RPBE-D3//r²SCAN+rVV10 run on butanal adsorbed on α-cristobalite SiO2(101) with 2.4 OSiMe3 and 2.4 OH per nm², molecular adsorption, coverage 0.61 nm⁻² (remark: not checked against measurements; distant slab atoms move, so it may depend on the cell's size; one of several forms of this termination; at best metastable, as a reacted form is lower in r2SCAN+rVV10) finished: adsorption energy E_ads (negative = exothermic) = -0.64 eV